Task: estimate the r²SCAN result for Y3Mg3Ni2 [No. 12].
Answer: ε_2 at 3 eV excluding the intraband (Drude) term 9.9 and ε_2 at 5 eV excluding the intraband (Drude) term 5.2

Task: estimate the r²SCAN result for LaMgSi3 [No. 63].
Answer: ε_2 at 3 eV excluding the intraband (Drude) term 16 and ε_2 at 5 eV excluding the intraband (Drude) term 8.5

Task: estimate the r²SCAN+rVV10 result for WMo3Te4S4 [P-6m2].
Answer: ε_2 at 0.5 eV excluding the intraband (Drude) term 0.06, ε_2 at 0.75 eV excluding the intraband (Drude) term 0.15, ε_2 at 1 eV excluding the intraband (Drude) term 0.39, ε_2 at 1.25 eV excluding the intraband (Drude) term 4.9, ε_2 at 1.5 eV excluding the intraband (Drude) term 6.6 and ε_2 at 2 eV excluding the intraband (Drude) term 13

Task: estimate the r²SCAN result for BaSrCuGe2Si [No. 69].
Answer: ε_2 at 3 eV excluding the intraband (Drude) term 13 and ε_2 at 5 eV excluding the intraband (Drude) term 6.9

Q: What does r²SCAN give for CaLaAu2 [No. 38]?
A: The ε_2 at 3 eV excluding the intraband (Drude) term is 5.9 and the ε_2 at 5 eV excluding the intraband (Drude) term is 5.9.

Q: What does r²SCAN give for FeCo7 [No. 123]?
A: The ε_2 at 0.5 eV excluding the intraband (Drude) term is 55, the ε_2 at 0.75 eV excluding the intraband (Drude) term is 38, the ε_2 at 1 eV excluding the intraband (Drude) term is 26, the ε_2 at 1.25 eV excluding the intraband (Drude) term is 25, the ε_2 at 1.5 eV excluding the intraband (Drude) term is 22 and the ε_2 at 2 eV excluding the intraband (Drude) term is 22.

Task: estimate the r²SCAN result for dihafnium nitride [No. 141].
Answer: ε_2 at 0.5 eV excluding the intraband (Drude) term 27, ε_2 at 0.75 eV excluding the intraband (Drude) term 25, ε_2 at 1 eV excluding the intraband (Drude) term 29, ε_2 at 1.25 eV excluding the intraband (Drude) term 29, ε_2 at 1.5 eV excluding the intraband (Drude) term 24 and ε_2 at 2 eV excluding the intraband (Drude) term 18

Task: estimate the r²SCAN result for YIn [No. 63].
Answer: ε_2 at 3 eV excluding the intraband (Drude) term 9.7 and ε_2 at 5 eV excluding the intraband (Drude) term 11

Q: What does r²SCAN give for ScNi2Ge2 [No. 129]?
A: The ε_2 at 3 eV excluding the intraband (Drude) term is 12 and the ε_2 at 5 eV excluding the intraband (Drude) term is 9.3.

Q: What does r²SCAN give for Nb4InC2S [No. 187]?
A: The ε_2 at 3 eV excluding the intraband (Drude) term is 15 and the ε_2 at 5 eV excluding the intraband (Drude) term is 12.

Task: estimate the r²SCAN result for Sc6RuIr5 [No. 65].
Answer: ε_2 at 0.5 eV excluding the intraband (Drude) term 48, ε_2 at 0.75 eV excluding the intraband (Drude) term 57, ε_2 at 1 eV excluding the intraband (Drude) term 60, ε_2 at 1.25 eV excluding the intraband (Drude) term 43, ε_2 at 1.5 eV excluding the intraband (Drude) term 27 and ε_2 at 2 eV excluding the intraband (Drude) term 12

Task: estimate the r²SCAN result for La6Ir4Pd [No. 121].
Answer: ε_2 at 3 eV excluding the intraband (Drude) term 19 and ε_2 at 5 eV excluding the intraband (Drude) term 9.4

Q: What does r²SCAN give for Ca6Au5Zn [No. 71]?
A: The ε_2 at 3 eV excluding the intraband (Drude) term is 6.1 and the ε_2 at 5 eV excluding the intraband (Drude) term is 5.4.

Task: estimate the r²SCAN result for La6Ge3N2 [No. 139].
Answer: ε_2 at 3 eV excluding the intraband (Drude) term 13 and ε_2 at 5 eV excluding the intraband (Drude) term 7.7

Task: estimate the r²SCAN result for Pd6AgZn5 [No. 71].
Answer: ε_2 at 0.5 eV excluding the intraband (Drude) term 32, ε_2 at 0.75 eV excluding the intraband (Drude) term 16, ε_2 at 1 eV excluding the intraband (Drude) term 16, ε_2 at 1.25 eV excluding the intraband (Drude) term 14, ε_2 at 1.5 eV excluding the intraband (Drude) term 13 and ε_2 at 2 eV excluding the intraband (Drude) term 12

Task: estimate the r²SCAN result for Sr2Mg3Ir2 [No. 12].
Answer: ε_2 at 0.5 eV excluding the intraband (Drude) term 61, ε_2 at 0.75 eV excluding the intraband (Drude) term 50, ε_2 at 1 eV excluding the intraband (Drude) term 28, ε_2 at 1.25 eV excluding the intraband (Drude) term 22, ε_2 at 1.5 eV excluding the intraband (Drude) term 22 and ε_2 at 2 eV excluding the intraband (Drude) term 13

Task: estimate the r²SCAN result for La3RhIn3Pb2 [No. 189].
Answer: ε_2 at 3 eV excluding the intraband (Drude) term 19 and ε_2 at 5 eV excluding the intraband (Drude) term 8.4

Task: estimate the r²SCAN result for Mg8Au2In [No. 12].
Answer: ε_2 at 3 eV excluding the intraband (Drude) term 5.5 and ε_2 at 5 eV excluding the intraband (Drude) term 1.4

Q: What does r²SCAN give for InHfS2 [No. 160]?
A: The ε_2 at 0.5 eV excluding the intraband (Drude) term is 17, the ε_2 at 0.75 eV excluding the intraband (Drude) term is 28, the ε_2 at 1 eV excluding the intraband (Drude) term is 24, the ε_2 at 1.25 eV excluding the intraband (Drude) term is 9.6, the ε_2 at 1.5 eV excluding the intraband (Drude) term is 3.2 and the ε_2 at 2 eV excluding the intraband (Drude) term is 1.2.

Q: What does r²SCAN give for LaCu4Zn8 [I4/mmm]?
A: The ε_2 at 0.5 eV excluding the intraband (Drude) term is 142, the ε_2 at 0.75 eV excluding the intraband (Drude) term is 72, the ε_2 at 1 eV excluding the intraband (Drude) term is 39, the ε_2 at 1.25 eV excluding the intraband (Drude) term is 30, the ε_2 at 1.5 eV excluding the intraband (Drude) term is 23 and the ε_2 at 2 eV excluding the intraband (Drude) term is 22.

Task: estimate the r²SCAN result for La5Cu4GaAl15 [I4mm].
Answer: ε_2 at 3 eV excluding the intraband (Drude) term 18 and ε_2 at 5 eV excluding the intraband (Drude) term 8.5

Task: estimate the r²SCAN result for Pd5PtAg4 [P4/mmm].
Answer: ε_2 at 3 eV excluding the intraband (Drude) term 10 and ε_2 at 5 eV excluding the intraband (Drude) term 4.5

Task: estimate the r²SCAN result for Mg3RhPt2In3 [No. 189].
Answer: ε_2 at 3 eV excluding the intraband (Drude) term 7.7 and ε_2 at 5 eV excluding the intraband (Drude) term 5.7

Task: estimate the r²SCAN result for Sc4IrAg3 [R-3m].
Answer: ε_2 at 0.5 eV excluding the intraband (Drude) term 75, ε_2 at 0.75 eV excluding the intraband (Drude) term 34, ε_2 at 1 eV excluding the intraband (Drude) term 17, ε_2 at 1.25 eV excluding the intraband (Drude) term 13, ε_2 at 1.5 eV excluding the intraband (Drude) term 10 and ε_2 at 2 eV excluding the intraband (Drude) term 8.9

Task: estimate the r²SCAN result for La3IrPt [C2/m].
Answer: ε_2 at 0.5 eV excluding the intraband (Drude) term 55, ε_2 at 0.75 eV excluding the intraband (Drude) term 40, ε_2 at 1 eV excluding the intraband (Drude) term 37, ε_2 at 1.25 eV excluding the intraband (Drude) term 25, ε_2 at 1.5 eV excluding the intraband (Drude) term 19 and ε_2 at 2 eV excluding the intraband (Drude) term 11

Task: estimate the r²SCAN result for LiPd2In [No. 139].
Answer: ε_2 at 3 eV excluding the intraband (Drude) term 7.7 and ε_2 at 5 eV excluding the intraband (Drude) term 4.6

Task: estimate the r²SCAN result for TaNb3Ga2B2 [P3m1].
Answer: ε_2 at 0.5 eV excluding the intraband (Drude) term 32, ε_2 at 0.75 eV excluding the intraband (Drude) term 29, ε_2 at 1 eV excluding the intraband (Drude) term 28, ε_2 at 1.25 eV excluding the intraband (Drude) term 25, ε_2 at 1.5 eV excluding the intraband (Drude) term 21 and ε_2 at 2 eV excluding the intraband (Drude) term 18

Task: estimate the r²SCAN result for parkerite (Ni3Bi2S2).
Answer: ε_2 at 0.5 eV excluding the intraband (Drude) term 41, ε_2 at 0.75 eV excluding the intraband (Drude) term 36, ε_2 at 1 eV excluding the intraband (Drude) term 27, ε_2 at 1.25 eV excluding the intraband (Drude) term 25, ε_2 at 1.5 eV excluding the intraband (Drude) term 24 and ε_2 at 2 eV excluding the intraband (Drude) term 17

Q: What does r²SCAN give for LaMg5Zn2 [No. 71]?
A: The ε_2 at 3 eV excluding the intraband (Drude) term is 11 and the ε_2 at 5 eV excluding the intraband (Drude) term is 2.4.

Q: What does r²SCAN give for Sc3RhZn8 [No. 160]?
A: The ε_2 at 3 eV excluding the intraband (Drude) term is 14 and the ε_2 at 5 eV excluding the intraband (Drude) term is 11.

Q: What does r²SCAN give for Ca2Pt2In3Ga [Cm]?
A: The ε_2 at 0.5 eV excluding the intraband (Drude) term is 43, the ε_2 at 0.75 eV excluding the intraband (Drude) term is 23, the ε_2 at 1 eV excluding the intraband (Drude) term is 26, the ε_2 at 1.25 eV excluding the intraband (Drude) term is 22, the ε_2 at 1.5 eV excluding the intraband (Drude) term is 20 and the ε_2 at 2 eV excluding the intraband (Drude) term is 15.

Task: estimate the r²SCAN result for CaRhGa4 [No. 51].
Answer: ε_2 at 0.5 eV excluding the intraband (Drude) term 36, ε_2 at 0.75 eV excluding the intraband (Drude) term 22, ε_2 at 1 eV excluding the intraband (Drude) term 16, ε_2 at 1.25 eV excluding the intraband (Drude) term 18, ε_2 at 1.5 eV excluding the intraband (Drude) term 24 and ε_2 at 2 eV excluding the intraband (Drude) term 34